Q: What does rev-vdW-DF2 give for CH3C(O)CHCO adsorbed on Cu(111)?
A: The shortest O–Cu bond length between adsorbate and surface is 1.96 angstrom, the shortest C–Cu bond length between adsorbate and surface is 2.12 angstrom, the longest C–C bond in the adsorbed species is 1.51 angstrom and the longest C-O bond length in the adsorbate is 1.29 angstrom.